Simulation summary

[r2SCAN+rVV10] C32H30N4O4 (P-1): volume per atom = 9.4 Å³ per atom